With HSE06-D3(BJ)//r2SCAN+rVV10, we obtain for the reaction O-H* + MoCl5 → O-MoCl4* + HCl at a full inhibitor layer of octylphosphonic acid (bound by OctPO3H2 + OH* → PC8H18O3* + H2O; 4.1 per nm²), less one molecule per cell, on amorphous SiO2 surface bearing 4.1 OH groups per nm² (slab cell with a surface area of 1.45 nm²) (remark: not checked against measurements; an unconfirmed saddle; one patch of a glass that a learned potential made; the reference layer relaxed to a lower form; the slab has a lower form) a transition-state energy referenced to the reactants at infinite separation of 0.47 eV, an ETS − EIS, with the adsorbed state as initial state (IS) of 1.34 eV and an inhibitor-induced shift in transition-state energy (inhibited minus uninhibited surface, each at its best site) of 0.98 eV.